Simulation summary

We ran Boltzmann equation in the hybrid HSE06 on Be$_{4}$TeO$_{7}$ [No. 186] (temperature: 300) and found that its mean lattice thermal conductivity in HSE06 at 300 K is 59.0 W/(m K), its lattice thermal conductivity in its worst direction at 300 K by the Boltzmann equation in HSE06 is 52.17 W/(m K), its ratio of the best direction's lattice thermal conductivity to the worst's at 300 K by the Boltzmann equation in HSE06 is 1.20, its mean width of the phonons, as a share of their frequency, at 300 K by the Boltzmann equation in HSE06 is 0.30 % and its share of the lattice thermal conductivity that is tunnelling between modes at 300 K by the Boltzmann equation in HSE06 is 1.00 %.